Calculated properties

| Formula | Symmetry | System | Theory | Remark | Substitution energy [eV] |
|---|---|---|---|---|---|
| Ta2Al | I41/amd | Ti substituting for Ta (next to 6 Al and 6 Ta), 1 in 16 | rev-vdW-DF2 | doubtful: it includes the strain energy of another functional's geometry | -0.35 |
| magnesium cyanamide (MgCN$_{2}$) | #166 | Se substitutional on N (SeN), substituted fraction x = 1/32 | DFT (LDA) | doubtful: it includes the strain energy of another functional's geometry | 5.68 |
| Ti3Ir2Ge3 | P-62m | Si substituting for Ge, 1 in 9 | MS-PBEl | doubtful: it includes the strain energy of another functional's geometry | -0.01 |
| rock salt zirconium nitride | #225 | Pt substitutional on Zr (PtZr), substituted fraction x = 1/27 | DFT-PBEsol | doubtful | 5.85 |
| Pd$_{2}$Ge | #157 | Ni substitutional on Ge (NiGe) (site 1 of 2), substituted fraction x = 1/9 | DFT-PBEsol | - | 2.60 |
| Cd5ZnS6 | P31m | Br substituting for S (site 1 of 3), 1 in 18 | DFT-PBEsol | doubtful | 0.90 |
| strontium orthovanadate (Sr$_{3}$V$_{2}$O$_{8}$) | #166 | Ca substitutional on Sr (Ca$_\text{Sr}$) (6-fold site), substituted fraction x = 1/12 | DFT-PBEsol | - | 0.37 |
| BaCuSi | #198 | Sr substitutional on Ba (SrBa), substituted fraction x = 1/8 | DFT (r2SCAN) | - | 0.02 |
| zinc molybdate (ZnMoO$_{4}$) | #12 | Cl substitutional on O (ClO) (site 3 of 5), substituted fraction x = 1/16 | DFT-PBEsol | - | 2.92 |
| KFeAs | #129 | Co substitutional on Fe (CoFe), substituted fraction x = 1/8 | DFT (r2SCAN) | doubtful: it includes the strain energy of another functional's geometry | -0.77 |
| TiCoSi | #189 | Pt substitutional on Si (PtSi) (next to 3 Co and 6 Ti), substituted fraction x = 1/9 | DFT-PBEsol | - | 1.55 |
| Y$_{5}$Ir$_{3}$ | #193 | Lu substitutional on Y (LuY) (14-fold site), substituted fraction x = 1/20 | DFT (r2SCAN) | - | -0.23 |
| B6As5Sb | Pm | Ga substituting for B (site 6 of 6), 1 in 24 | r²SCAN+D4 | doubtful: it includes the strain energy of another functional's geometry | 0.57 |
| red lead (Pb$_{3}$O$_{4}$) | #55 | Se substitutional on O (SeO) (4-fold site), substituted fraction x = 1/16 | MACE-MPA-0 (machine-learned potential) | - | 2.24 |
| KNa$_{2}$SbCl$_{6}$ | #146 | Mg substitutional on Na (MgNa) (site 1 of 2), substituted fraction x = 1/8 | MACE-MPA-0 (machine-learned potential) | - | -0.21 |
| Cu$_{2}$CdGeS$_{3}$Te | #8 | Pd substitutional on Cu (PdCu), substituted fraction x = 1/8 | DFT (LDA) | doubtful: it includes the strain energy of another functional's geometry | 0.46 |
| 2H-TaS2 | P63/mmc | As substituting for Ta, 1 in 8 | vdW-DF3-opt1 | doubtful: it includes the strain energy of another functional's geometry | 4.39 |
| V$_{3}$Ga$_{2}$N | #213 | B substitutional on N (B$_\text{N}$), substituted fraction x = 1/4 | hybrid DFT (HSE06) | doubtful: it includes the strain energy of another functional's geometry | 1.24 |
| TaSn$_{4}$S$_{6}$Se$_{4}$ | #156 | In substitutional on Sn (InSn) (site 2 of 4), substituted fraction x = 1/12 | rev-vdW-DF2 | doubtful: it includes the strain energy of another functional's geometry | 0.25 |
| stannite copper cadmium tin selenide | - | S substitutional on Se (SSe), substituted fraction x = 1/16 | hybrid DFT (HSE06) | doubtful: it includes the strain energy of another functional's geometry | 0.00 |
| ordered Mg$_{0.5}$Zn$_{0.5}$Ag | #225 | Li substitutional on Mg (LiMg), substituted fraction x = 1/8 | r²SCAN+SOC | doubtful | -0.08 |
| InAlSb2 | Pm | Sn substituting for In (site 3 of 3), 1 in 12 | PBEsol+D3(BJ) | doubtful: it includes the strain energy of another functional's geometry | 0.61 |
| Ni3In2Se2 | R-3m | S substituting for Se, 1 in 8 | MACE-MPA-0 (machine-learned potential) | - | -0.33 |
| CaYNi$_{2}$As$_{2}$ | #194 | Mn substitutional on Ni (MnNi), substituted fraction x = 1/12 | hybrid DFT (HSE06) | - | 0.80 |
| In4P2AsSb | Cm | Se substituting for As (site 2 of 2), 1 in 6 | r²SCAN+SOC | doubtful: it includes the strain energy of another functional's geometry | 0.11 |
| A15 V$_{3}$Sb | #223 | Ga substitutional on Sb (Ga$_\text{Sb}$), substituted fraction x = 1/8 | PET-OMat-S (machine-learned potential) | - | 0.14 |
| sinoite (disilicon dinitride oxide) | - | Se substitutional on O (SeO), substituted fraction x = 1/12 | DFT (LDA) | doubtful: it includes the strain energy of another functional's geometry | 5.14 |
| SrBi$_{2}$O$_{6}$ | #162 | P substitutional on O (PO), substituted fraction x = 1/18 | DFT-PBEsol | - | 1.61 |
| Y$_{2}$IrRh | #123 | Fe substitutional on Rh (FeRh), substituted fraction x = 1/8 | PET-OMat-S (machine-learned potential) | - | 2.11 |
| cubic perovskite strontium metasilicate | - | Se substitutional on O (SeO), substituted fraction x = 1/24 | DFT (r2SCAN) | - | 7.15 |
| Ti2Ru | I4/mmm | V substituting for Ti, 1 in 18 | PET-OMAD-S (machine-learned potential) | - | 0.25 |
| Sc$_{5}$Ga$_{3}$ | #12 | Ge substitutional on Ga (GeGa) (site 2 of 2), substituted fraction x = 1/12 | vdW-DF-C09 | doubtful: it includes the strain energy of another functional's geometry | -0.95 |